Computed values

GeSi3 in Cm / PBEsol / lattice constant a 20.18 Å / lattice constant b 3.891 Å / lattice constant c 6.732 Å / density 3.136 g/cm³ / mean distance to the nearest neighbour 2.363 Å / β of the conventional cell 109.5 °
AgTlS in Pnma / PBEsol / shear modulus (Hill average) 12.88 GPa / Young's modulus (Hill average) 34.25 GPa / Poisson's ratio (Hill average) 0.330 / longitudinal speed of sound in a polycrystal 2.472 km/s / transverse speed of sound in a polycrystal 1.246 km/s
cubic ZrO$_{2}$ in Fm$\bar{3}$m, at p = 6 GPa / PBEsol / calculated band gap 3.38 eV [experiment: ZrO2 (cubic fluorite, Fm-3m) at ambient pressure: band gap = 5.8 eV (indirect)]
spinel NiCr$_{2}$O$_{4}$ in Fd$\bar{3}$m, (001) plane strained biaxially by +3% / r2SCAN / magnetic moment 0.57 μB/atom [experiment: unstrained NiCr2O4 (spinel, Fd-3m): saturation moment per atom = 0.0457 μB]
Mg2PtGa in F-43m, on the lattice of Li2PtGa / LDA / density of states within about 0.2 eV of the Fermi level 0.229 states/eV per atom / mean Fermi velocity 10.49 10⁵ m/s
tetragonal EuNi$_{2}$As$_{2}$ in I4/mmm / r2SCAN (remark: doubtful) / density of states within about 0.2 eV of the Fermi level 0.882 states/eV per atom / spin polarisation near the Fermi level 46.76 %
orthorhombic Sn$_{2}$SeTe in Amm2, (001) plane strained biaxially by -1.5% / rev-vdW-DF2 / longest distance from Te to its first shell of neighbours 3.078 Å / strain normal to the (001) plane 0.315 %
NiAgCu2 in R3m, -1% uniaxial strain along [0001] / EAM (force field) / energy relative to the unstrained cell 0.623 meV/atom / uniaxial stress, positive in tension -1.485 GPa
antifluorite Na$_{2}$Se, (110) plane strained biaxially by -1% / LDA / energy relative to the unstrained cell 0.976 meV/atom / mean in-plane stress, positive in tension -0.589 GPa
monoclinic Sn$_{2}$CSiO$_{8}$ in C2 / HSE06@PBE / calculated band gap 4.20 eV
tetragonal Pb$_{2}$HfSnO$_{6}$ in P4/mmm, at p = 5 GPa / PET-OMat-S (machine-learned potential) / volume 13.8 Å³/atom
rhombohedral Fe$_{4}$O$_{3}$S$_{3}$ in R32 / TPSS (remark: not the ground state) / density of states within about 0.2 eV of the Fermi level 0.745 states/eV per atom / spin polarisation near the Fermi level 3.98 % / largest spin moment on one atom 3.511 μB